Computed values

At the r2SCAN molecular dynamics level, one impact of a neutral 25 eV Ne atom on adsorbate-free W(110) (normal incidence, aimed 0.1 Å from the topmost W atom, impact parameters 0.10 Å to top-layer W and 1.48 Å to W lying 2.1 Å below the top, slab temperature 0 K) (remark: one trajectory, not a mean) shows a final kinetic energy of the scattered Ne atom of 17.33 eV, a fraction of incident energy retained by the reflected Ne of 69.3 %, an angle of emergence of the backscattered Ne from the normal of 9 deg and a change in flight direction of the Ne projectile on reflection of 171 deg.